[HSE06 on r²SCAN+rVV10 geometries] r-TiO2 (rutile phase), (111) film coherently strained to MoO2, space group C2/c (remark: not checked against measurements): calculated band gap = 3.62 eV
[DFT-HSE06] polar orthorhombic (Pca21) ZrO2 with Lu on 3.12% of the cation sites and Nb on 3.12% of the cation sites, stress-free, one quasi-random Zr30LuNbO64 cell (remark: not checked against measurements): calculated band gap (counting any defect levels) = 4.77 eV